{"formula": "amorphous In-Ga-O with In:Ga = 1:5", "case": "Ga atom (bonded to 4 O at 1.85 to 1.88 Å) (the lower in coupling of 2 such), defect-free, quenched sample 5", "xc": "LAK on r²SCAN geometries", "remark": "such values missed their lab check; a learned potential made the glass", "⁷¹Ga quadrupolar coupling constant C_Q [MHz]": 6.6}